According to PBEsol, Ba3Sc2O6 (space group I4/mmm) has an energy of formation of -3.14 eV/atom.